ordered LaIn0.25Ga0.75(11-20) surface (R-3m, rhombohedral), film thickness 8.0 Å | DFT-r2SCAN (remark: doubtful: the cell's symmetry or starting geometry may have kept it from a lower structure) | E_vac − EF 3.24 eV
Ba2LaRhO6 (Fm-3m, cubic), N_O, 1/18 substitution | DFT-r2SCAN | lattice parameter a 8.578 Å | average distance from the impurity site to its closest neighbour 1.811 Å | lattice volume change on a per-atom basis 0.767 %